Simulation summary

Within GGA-PBEsol, the (100) face of tetragonal RbCuCl3 (I4/mmm) (6.8 Å thin film) is found to have a surface formation energy of 0.17 J/m2. The (100) surface of Rb2TiCl4Br2 (I4/mmm) (10.7 Å film) was studied in DFT-LDA (remark: doubtful: it includes the strain energy of another functional's geometry), where its surface formation energy equals 0.13 J/m2. Within GGA-PBEsol, the (100) face of tetragonal Cs2NbCl4I2 (I4/mmm) (11.6 Å thin film) is found to have a surface formation energy of 0.09 J/m2. The (110) surface of MnNiSn (F-43m) (8.2 Å film) was studied in SevenNet-0 (machine-learned potential), where its surface formation energy equals 1.10 J/m2. The (11-20) surface of BaCaAg2Zn2 (P-3m1) (9.3 Å film) was studied in r2SCAN+SOC, where its surface formation energy equals 0.71 J/m2. The (110) face of cubic TaIrZn2 (F-43m) (6.5 Å thin film) was studied in WC (remark: doubtful: it includes the strain energy of another functional's geometry), where its surface formation energy equals 2.13 J/m2. The (10-11) face of hexagonal YFe6Si6 (P6/mmm) (3.7 Å thin film) was studied in r2SCAN+rVV10 (remark: doubtful: it includes the strain energy of another functional's geometry), where its surface formation energy equals 2.11 J/m2. The (11-20) face of hexagonal AgAuAl2O4 (P-6m2) (7.2 Å thin film) was studied in r²SCAN, where its surface formation energy equals 1.43 J/m2. The (010) face of orthorhombic Mn2Co3Al (Cmmm) (17.8 Å thin film) was studied in HSE (remark: doubtful: it includes the strain energy of another functional's geometry), where its surface formation energy equals 1.45 J/m2. Within r²SCAN, the (100) surface of K3VO4 (I-42m) (13.9 Å film) is found to have a surface formation energy of 0.35 J/m2. The (11-20) surface of ScO (R-3m) (13.1 Å film) was studied in r²SCAN, where its surface formation energy equals 1.22 J/m2. Within HSE, the (11-20) surface of ScCo2ZnGe2 (P-3m1) (5.9 Å film) (remark: doubtful: it includes the strain energy of another functional's geometry) is found to have a surface formation energy of 1.71 J/m2. Within r²SCAN, the (010) face of orthorhombic Co6Ga5Al (Cmmm) (6.0 Å thin film) is found to have a surface formation energy of 1.76 J/m2. The (001) face of monoclinic Sc4FeBi (C2/c) (10.3 Å thin film) was studied in mBEEF (remark: doubtful: it includes the strain energy of another functional's geometry), where its surface formation energy equals 1.29 J/m2. Within PET-OMAD-S (machine-learned potential), the (0001) face of rhombohedral PtPd3Bi8 (R-3) (7.8 Å thin film) is found to have a surface formation energy of 0.71 J/m2. The (110) face of tetragonal Sr2Ca2Mg (I4/mmm) (14.7 Å thin film) was studied in r²SCAN, where its surface formation energy equals 0.46 J/m2. Within r2SCAN+SOC, the (010) face of triclinic Cd3Hg2STe4 (P1) (9.0 Å thin film) (remark: doubtful: it includes the strain energy of another functional's geometry) is found to have a surface formation energy of 0.22 J/m2. The (010) face of orthorhombic MgZn6Ga2 (Immm) (11.1 Å thin film) was studied in r2SCAN+D3(BJ), where its surface formation energy equals 1.21 J/m2. Within SevenNet-0+D3(BJ) (machine-learned potential), the (11-20) face of hexagonal Ta3VN4 (P-6m2) (5.8 Å thin film) is found to have a surface formation energy of 2.69 J/m2. Within DFT-LDA, the (111) surface of δ-TiH2 (Fm-3m) (15.2 Å film) (remark: doubtful: it includes the strain energy of another functional's geometry) is found to have a surface formation energy of 1.79 J/m2. Within SevenNet-l3i5 (machine-learned potential), the (010) face of monoclinic Li3OsO4 (C2/m) (4.3 Å thin film) (remark: not the ground state) is found to have a surface formation energy of 1.26 J/m2. The (010) face of monoclinic AuCuF6 (P21/c) (13.8 Å thin film) was studied in DFT-LDA (remark: doubtful: it includes the strain energy of another functional's geometry), where its surface formation energy equals 0.92 J/m2. The (100) face of orthorhombic PbTi2O5 (Pmmn) (3.7 Å thin film) was studied in GGA-PBEsol, where its surface formation energy equals 0.58 J/m2. The (100) face of tetragonal NaAg2AsO4 (I-42m) (9.9 Å thin film) was studied in GGA-PBEsol, where its surface formation energy equals 0.59 J/m2. Within MACE-MPA-0 (machine-learned potential), the (010) face of monoclinic LiCdInSe3 (Cm) (8.4 Å thin film) is found to have a surface formation energy of 0.32 J/m2. Within HSE, the (100) face of tetragonal Li2O (P42/mnm) (10.7 Å thin film) is found to have a surface formation energy of 0.88 J/m2. Within vdW-DF2, the (010) face of orthorhombic Y6Au5Sn (Cmmm) (22.8 Å thin film) (remark: doubtful: it includes the strain energy of another functional's geometry) is found to have a surface formation energy of 0.82 J/m2. The (110) surface of Ir3Se2Te4 (C2/m) (7.7 Å film) was studied in N12 (remark: doubtful: it includes the strain energy of another functional's geometry), where its surface formation energy equals 1.01 J/m2. The (11-20) surface of YSiO (R-3m) (7.5 Å film) was studied in MACE-MPA-0 (machine-learned potential), where its surface formation energy equals 1.06 J/m2. Within r²SCAN, the (010) surface of ZrTiMo2C4 (C2/m) (6.2 Å film) is found to have a surface formation energy of 2.97 J/m2. The (110) face of cubic Rb2KRhF6 (Fm-3m) (9.4 Å thin film) was studied in HSE, where its surface formation energy equals 0.36 J/m2. The (111) surface of YbAl3 (Pm-3m) (9.7 Å film) was studied in HSE (remark: doubtful: it includes the strain energy of another functional's geometry), where its surface formation energy equals 1.22 J/m2.